GaMn2Ta (space group Fm-3m), titanium replacing tantalum (TiTa), 1 out of 8 by r²SCAN (remark: doubtful) → substitution energy -0.55 eV
C2Hf4N3Nb (space group I4mm), neutral niobium-site vacancy (VNb), 50-atom supercell, referenced to the pure elements by HSE (remark: doubtful: it includes the strain energy of another functional's geometry) → defect formation energy 4.24 eV
IrPtSc2(110) surface (space group P4/mmm), 4.5 Å slab by HSE (remark: doubtful) → near-Fermi-level density of states (DOS, window half-width ≈ 0.2 eV) 0.534 states/eV per atom
ordered InP0.5Sb0.5(010) surface (space group P21/m), 5.5 Å slab by HSE → electron work function 4.57 eV